DFT results

According to r²SCAN+rVV10, ScSi2NbO8 (space group I-4) has an E_f of -3.16 eV/atom.
According to r2SCAN, ZnCaBaSb2 (space group Cmc21) has an E_f of -1.04 eV/atom.
According to r2SCAN, ZnCaBa2C4O12 (space group Pm) has an E_f of -2.21 eV/atom.
According to AM05, Tl2GeClBr3 (space group Immm) has an E_f of -0.77 eV/atom.